compound, symmetry, system, theory, result
Hf5WZn2, I4/mmm, -, HISS, D(E) averaged from about 0.2 eV below to about 0.2 eV above EF 0.533 states/eV per atom
Cu2SnTe3, Cmc21, +1% biaxial strain parallel to (001), r2SCAN, computed bandgap energy 0.00 eV
Hf2Ru3N5, I4/mmm, -, PBEsol, formation energy from the elements -0.48 eV atom⁻¹
KGaSnS4, I-4, -, PBEsol+D3(BJ), average volume per atom 25.9 Å3/atom